Simulation summary

LDA+SOC predicts that intermetallic Ra2Sn [No. 225] has a density of states within about 0.2 eV of the Fermi energy of 0.370 states/eV per atom and a ⟨vF⟩ of 1.910 10⁵ m/s.

r2SCAN gives an intermetallic MgZr5Zn4(101) slab [No. 123] (9.7 Å slab) a density of states within about 0.2 eV of the Fermi energy of 0.930 states/eV per atom.

HSE06 predicts that intermetallic Pd3In [No. 194] has a density of states within about 0.2 eV of the Fermi energy of 0.321 states/eV per atom.

mTASK predicts that Pd3Sn4 [R-3m] has a density of states within about 0.2 eV of the Fermi energy of 0.309 states/eV per atom.

r2SCAN gives an intermetallic Pt3Pd2Zn4(10-10) slab [No. 164] (11.1 Å slab) a density of states within about 0.2 eV of the Fermi energy of 0.355 states/eV per atom.

PBEsol gives the (101) surface of Fe4Rh5Cu [P4/mmm] (8.8 Å film) a density of states within about 0.2 eV of the Fermi energy of 0.997 states/eV per atom, a spin polarisation near the Fermi level of -18.43 % and a largest local magnetic moment (spin contribution) of 3.240 μB.

HSE12s gives the (100) surface of Ti2TaW2Mo4 [C2/m] (12.7 Å film) a density of states within about 0.2 eV of the Fermi energy of 0.706 states/eV per atom.

TM predicts that an intermetallic MnRhNiAl(110) slab [No. 216] (4.1 Å slab) has a density of states within about 0.2 eV of the Fermi energy of 0.496 states/eV per atom, a spin polarisation near the Fermi level of 11.20 % and a largest local magnetic moment (spin contribution) of 3.787 μB.

HSE06 predicts that an intermetallic BaSrZnAl(11-20) slab [No. 160] (8.9 Å slab) has a density of states within about 0.2 eV of the Fermi energy of 0.912 states/eV per atom.

PBEsol gives TlPtAsO6 [No. 149] a density of states within about 0.2 eV of the Fermi energy of 0.194 states/eV per atom, a GH of 59.68 GPa, a modulus of elasticity (Hill average) of 157.5 GPa, a single-crystal elastic constant C11 of 299.2 GPa, a single-crystal elastic constant C12 of 143.5 GPa and a single-crystal elastic constant C13 of 92.04 GPa.

PBEsol gives intermetallic V3Ag2 [No. 139] a density of states within about 0.2 eV of the Fermi energy of 0.800 states/eV per atom, a GH of 50.20 GPa, a modulus of elasticity (Hill average) of 135.8 GPa, a single-crystal elastic constant C11 of 244.4 GPa, a single-crystal elastic constant C12 of 110.8 GPa and a single-crystal elastic constant C13 of 131.8 GPa.

TM gives La2C2O [No. 15] a density of states within about 0.2 eV of the Fermi energy of 0.376 states/eV per atom.

HISS gives the (100) surface of Ca2AlF8 [C2/m] (13.1 Å film) a density of states within about 0.2 eV of the Fermi energy of 0.444 states/eV per atom.

HSE06 gives Hf6Sb2As [No. 189] a density of states within about 0.2 eV of the Fermi energy of 0.564 states/eV per atom.

SG4 gives intermetallic PdNiSn [No. 189] a density of states within about 0.2 eV of the Fermi energy of 0.314 states/eV per atom.

PBEsol gives the (100) surface of Ta4MoVC6 (tantalum molybdenum vanadium carbide) [No. 12] (9.3 Å slab) (remark: doubtful) a density of states within about 0.2 eV of the Fermi energy of 0.380 states/eV per atom.